{"formula": "amorphous SiO₂ with 4.1 OH/nm²", "case": "band of the umbrella of CH3 bonded to C (mixed with the wag of CH2 bonded to C and N; 2 modes per cell) at the reacting site before the step (O)2Hf(NEtMe)2* + H2O → (O)2Hf(NEtMe)(OH)* + HNEtMe (earlier: Hf(NEtMe)4 binds at O-H and loses NEtMe as HNEtMe, then the grafted group loses NEtMe as HNEtMe to another O-H), cell covering 1.5 square nanometres", "xc": "rev-vdW-DF2", "remark": "such values missed their lab check in r2SCAN+rVV10; one small patch, and a learned potential made the glass", "intensity-weighted average harmonic wavenumber [cm^-1]": 1354}